Simulation summary

Li3Bi (P63/mmc), (0001) surface, 16.9 Å film | PBE (remark: doubtful: it includes the strain energy of another functional's geometry) | surface energy σ 0.32 J m-2
Sn2SSe3 (P21/m), In substituting for Sn (next to 1 S and 5 Se), 25% In | rev-vdW-DF2 | theoretical energy gap between occupied and unoccupied states 0.000 eV
Co3NiSi8 (Pmmm) | PBE | cell parameter a 3.794 angstrom | unit cell dimension b 5.382 angstrom | lattice parameter c 7.578 angstrom
IrO2 (P42/mnm) | optB88-vdW | average DOS within approximately ±0.4 eV of the Fermi level 0.488 states/eV per atom